Relaxed structures from a DFT study of the aqueous cleavage of the Ge-Si bond of GeH(SiH3)(OH)-SiH3 (a cluster model of SiGe) by HF2⁻ with NH4⁺; 3 further explicit waters, its parts already together

They can include metastable forms and fragments. Learned potentials proposed many of the starting structures.

The reactants' complex (2 F, 1 Ge, 19 H, 1 N, 4 O and 2 Si atoms, singlet), relaxed in B3LYP-D4 in a continuum of water:
29
pbc="F F F"
O 0.821 -0.683 0.126
Ge 1.11 -0.804 1.942
Si 0.334 1.243 2.924
Si -0.116 -2.78 2.513
F 0.575 0.909 -3.604
F -0.841 -0.874 -3.371
N -1.45 2.262 -0.622
O -1.764 -0.494 -0.83
O 1.275 1.701 -1.163
O 0.874 -2.53 -1.943
H 1.106 0.178 -0.266
H 2.635 -0.986 2.133
H 1.137 2.388 2.423
H 0.448 1.173 4.403
H -1.089 1.454 2.55
H 0.36 -3.924 1.693
H -1.56 -2.558 2.249
H 0.076 -3.092 3.952
H -0.115 0.05 -3.503
H -0.416 2.315 -0.737
H -1.714 1.244 -0.694
H -1.726 2.637 0.292
H -1.911 2.802 -1.362
H -1.561 -0.658 -1.778
H -0.893 -0.646 -0.39
H 2.099 2.21 -1.147
H 1.12 1.451 -2.107
H 0.262 -2.042 -2.531
H 0.925 -1.949 -1.15

The products' complex (2 F, 1 Ge, 19 H, 1 N, 4 O and 2 Si atoms, singlet), relaxed in B3LYP-D4 in a continuum of water:
29
pbc="F F F"
O -1.059 -0.242 2.488
Ge -1.038 1.529 2
Si 0.048 2.191 -0.028
Si 0.381 -0.907 -3.715
F -2.664 1.152 0.971
F 0.599 1.722 3.087
N -0.561 -1.859 0.256
O 2.133 -1.064 -0.121
O -2.685 -0.519 -1.113
O 2.671 0.301 2.202
H -0.35 -0.392 3.135
H -1.813 2.437 2.965
H -0.036 1.082 -1.007
H -0.674 3.369 -0.575
H 1.47 2.549 0.193
H 0.649 -1.302 -5.12
H 1.564 -0.202 -3.164
H -0.798 -0.007 -3.669
H 0.107 -2.118 -2.903
H 0.415 -1.609 -0.017
H -0.657 -2.874 0.34
H -0.764 -1.39 1.17
H -1.25 -1.488 -0.431
H 2.326 -0.55 0.703
H 2.304 -0.448 -0.85
H -2.718 0.139 -0.377
H -2.438 -0.005 -1.897
H 1.914 0.82 2.568
H 2.921 -0.314 2.908

An intermediate (2 F, 1 Ge, 19 H, 1 N, 4 O and 2 Si atoms, singlet), relaxed in B3LYP-D4 in a continuum of water:
29
pbc="F F F"
O 1.228 -2.157 -0.139
Ge -1.004 -1.201 -0.143
Si -1.686 -3.493 -0.087
Si -0.436 -0.19 -2.234
F -2.756 -0.405 -0.102
F 2.803 -0.253 0.414
N 0.317 2.55 0.92
O 1.63 0.625 2.567
O -2.474 2.212 0.435
O 2.345 1.898 -0.949
H 1.879 -1.408 0.065
H -0.533 -0.554 1.164
H -0.934 -4.227 0.963
H -3.141 -3.59 0.192
H -1.402 -4.118 -1.405
H -1.334 -0.772 -3.266
H 0.972 -0.438 -2.625
H -0.683 1.272 -2.163
H 0.443 3.506 1.267
H -0.693 2.393 0.705
H -2.648 1.268 0.216
H 0.655 1.873 1.64
H 2.261 1.676 -1.887
H 1.027 -0.077 2.854
H 2.103 0.247 1.774
H -2.748 2.705 -0.354
H 1.344 -2.787 0.588
H 0.912 2.408 0.076
H 2.554 1.036 -0.486

An intermediate (2 F, 1 Ge, 19 H, 1 N, 4 O and 2 Si atoms, singlet), relaxed in B3LYP-D4 in a continuum of water:
29
pbc="F F F"
O -0.312 -0.383 0.598
Ge 1.198 -0.857 -0.259
Si 1.99 -3.041 0.33
Si -1.602 -3.069 1.831
F 0.639 -1 -1.991
F 0.919 3.618 -0.005
N -0.084 2.031 2.008
O -0.361 2.882 -1.839
O -2.097 1.123 -0.843
O 1.087 1.302 -3.449
H -0.768 -1.216 1.019
H 2.074 0.399 -0.303
H 3.294 -3.239 -0.351
H 1.008 -4.044 -0.137
H 2.165 -3.091 1.799
H -2.057 -4.157 0.867
H -0.787 -3.954 2.767
H -2.871 -2.995 2.673
H 0.337 3.273 -0.88
H -0.187 1.085 1.569
H 0.318 2.688 1.302
H -1.002 2.372 2.313
H 0.537 1.972 2.823
H -1.052 2.256 -1.472
H 0.19 2.332 -2.464
H -2.722 1.508 -0.21
H -1.506 0.541 -0.305
H 0.936 0.422 -3.047
H 0.717 1.241 -4.343
